When boron interstitial close to the SiO2/Si3N4 interface (1.1 Å into the amorphous Si3N4 from interface 2, bonded to 1 N + 2 O at charge +3, bonded to 1 N + 1 O + 1 Si at charge -1) is calculated with r2SCAN (remark: one site in one model; includes a wider rearrangement of the stack; not converged with the cell's size; the same calculation in HSE06 missed its lab check), the transition level above valence band of amorphous Si3N4 (+1/-1) is 1.25 eV.